formula; system; functional; remark; dissociation energy at 0 K [eV]
gas-phase dissociation C6F14⁺ → n-C4F9⁺ + C2F5; parent molecule: perfluorohexane; ωB97M-V//ωB97X-D3(BJ); not checked against measurements; 0.88
BI + H⁺ dissociation channel of isolated BHI⁺; -; ωB97M-V//ωB97X-D3(BJ); not checked against measurements; 9.09
dissociation of rearranged MnCl3⁺ into MnCl2 and Cl⁺ in the gas phase; -; ωB97M-V//ωB97X-D3(BJ); not checked against measurements; 4.31
gas-phase dissociation SiI(OMe)⁻ → SiI + OCH3⁻; -; ωB97M-V//ωB97X-D3(BJ); not checked against measurements; 3.97